Simulation summary

Sr2BiTaO6 in Fm-3m; HSE06; effective mass of electrons: 0.58 m₀
RbBrCl2 in R-3m, +2% equibiaxial strain in (0001); HSE06; effective mass of electrons: 0.94 m₀
NaBa2Fe2N3 in C2/c; r²SCAN; effective mass of electrons: 1.60 m₀
Mg2Al2S2Se3 in P-3m1; AK13; effective mass of electrons: 0.51 m₀
C10H8N2O2Te in P-1; rVV10 (remark: doubtful); effective mass of electrons: 3.56 m₀
CdP2 (cadmium diphosphide) in Pna2_1, (100)-plane biaxial strain: +2%, cell clamped out of plane; optB88-vdW; effective mass of electrons: 0.56 m₀
C2H6Br5SeTa in Cmc2_1, +0.8% equibiaxial strain in (100); HSE06+D3(BJ) (remark: doubtful); effective mass of electrons: 3.37 m₀
C8H5ClN4 in P-1, external pressure of 4.5 GPa; LDA; effective mass of electrons: 1.24 m₀
InGa5Te3Se3 in Cm, +1% equibiaxial strain in (001); r2SCAN+D3(BJ); effective mass of electrons: 0.27 m₀
SrB2PtO6 in R-3, -3.6% equibiaxial strain in (0001); LDA; effective mass of electrons: 2.28 m₀
Zn4ScAlO7 in P63/mmc; mBJ; effective mass of electrons: 0.43 m₀
Sr2Ti2SnO8 in C2/m; r2SCAN+rVV10 (remark: doubtful); effective mass of electrons: 2.44 m₀
MgB4 (magnesium tetraboride) in Pnma; PBEsol; effective mass of electrons: 0.45 m₀
CaV2O6 (calcium metavanadate) in P-31m; PBEsol (remark: doubtful); effective mass of electrons: 2.61 m₀
TlIF6 in R-3m; HSE06; effective mass of electrons: 1.21 m₀
SO2 (sulphur dioxide) in Aea2, external pressure of 0.5 GPa; HSE06+D3; effective mass of electrons: 2.48 m₀
ScB2N3 in P6_3/m, in the AlB2N3 lattice; rVV10; effective mass of electrons: 0.70 m₀
RbCN in R3m; BEEF-vdW; effective mass of electrons: 0.99 m₀
ordered CdSe0.5Te0.5 in P-4m2, uniaxial ε_[100] = +3%, ε_⊥ = 0; PBEsol (remark: doubtful: the gap is so narrow that the bands may be inverted); effective mass of electrons: 0.04 m₀
TiSiO4 (titanium orthosilicate) in I4_1/a, uniaxial ε_[110] = +4.5%, ε_⊥ = 0; PBEsol (remark: doubtful); effective mass of electrons: 3.66 m₀
Pb3ZnTaNbO9 in P3m1; PBEsol; effective mass of electrons: 0.39 m₀
HgIn4P4S in R3m; EV93; effective mass of electrons: 0.09 m₀
half-Heusler NbIrGe in F-43m; HSE06; effective mass of electrons: 0.26 m₀
LiLuNiPb in F-43m, (001)-plane biaxial strain: +1.5%, cell clamped out of plane; r²SCAN (remark: doubtful); effective mass of electrons: 0.63 m₀